Computed values

Crystal & Space group & Case & Theory & Remark & Result \\
\hline
zircon (ZrSiO₄) & - & Co interstitial defect & DD-RSH-CAM & a lower state may be missing; the carriers may be the host's own; a charge may not be stable; this method missed its lab check & highest stable charge state 4 e \\
2H-molybdenum diselenide & - & Er substituting for Mo & DD-RSH-CAM & this method missed its lab check & highest stable charge state 0.00 e \\
tetragonal barium titanate & - & Li interstitial defect & DD-RSH-CAM & the perfect host is probably unstable at 0 K; a lower state may be missing; this method missed its lab check & highest stable charge state 1 e; q_min (lowest stable charge state) 0.00 e \\
tellurobismuthite (bismuth telluride) & - & Sr substituting for Bi & r2SCAN+rVV10 with HSE06 band edges & this method missed its lab check & highest stable charge state 0.00 e; q_min (lowest stable charge state) -1 e \\
rock-salt PbSe & Fm-3m & N on Se's site & HSE & this method missed its lab check & highest stable charge state 0.00 e; q_min (lowest stable charge state) -1 e \\
Zn₄SeS₃ & No. 215 & W interstitial defect, chemically ordered alloy & r2SCAN with HSE06 band edges & a lower state may be missing & highest stable charge state 3 e; q_min (lowest stable charge state) -1 e \\
wurtzite CdS & P63mc & Bi on Cd's site & r2SCAN+rVV10 with HSE06 band edges & a further charge may be stable & highest stable charge state 1 e; q_min (lowest stable charge state) 0.00 e \\
YAG (YAG) & - & Ba substituting for Y & DD-RSH-CAM & a lower state may be missing; a further charge may be stable; this method missed its lab check & highest stable charge state 1 e; q_min (lowest stable charge state) -1 e \\
α-quartz germanium dioxide & No. 152 & vanadium substituting for Ge & r2SCAN with HSE06 band edges & this method missed its lab check & highest stable charge state 1 e; q_min (lowest stable charge state) -1 e \\
gallium aluminum nitride (GaAl₇N₈) & No. 8 & Pt substituting for Ga, chemically ordered alloy & HSE & - & highest stable charge state 2 e; q_min (lowest stable charge state) -3 e \\
luzonite Ga3AlAs4 & P-43m & interstitial O, an ordered alloy & DD-RSH-CAM & a lower state may be missing; this method missed its lab check & highest stable charge state 0.00 e; q_min (lowest stable charge state) -2 e \\
magnesium cadmium telluride (Mg₃CdTe₄) & No. 215 & Sc substituting for Mg, chemically ordered alloy & r2SCAN+rVV10 with HSE06 band edges & a further charge may be stable; this method missed its lab check & highest stable charge state 1 e; q_min (lowest stable charge state) 0.00 e \\
HZO (HfZrO₄) & No. 4 & K substituting for Hf, chemically ordered alloy & DD-RSH-CAM & a further charge may be stable & highest stable charge state 2 e; q_min (lowest stable charge state) -3 e \\
Bi₃SbTe₆ & No. 166 & B interstitial defect, chemically ordered alloy & r2SCAN+rVV10 with HSE06 band edges & a lower state may be missing; a further charge may be stable; this method missed its lab check & highest stable charge state 3 e; q_min (lowest stable charge state) 0.00 e \\
cubic dysprosium oxide & - & Co substituting for Dy, Wyckoff 8a site, 6-fold coordinated by O, mean neighbour distance 2.28 Å & HSE & a charge may not be stable; a further charge may be stable; this method missed its lab check & highest stable charge state 2 e; q_min (lowest stable charge state) -2 e \\
orthorhombic antimony selenide & No. 62 & Cu interstitial defect & r2SCAN+rVV10 with HSE06 band edges & a lower state may be missing; a charge may not be stable & highest stable charge state 3 e \\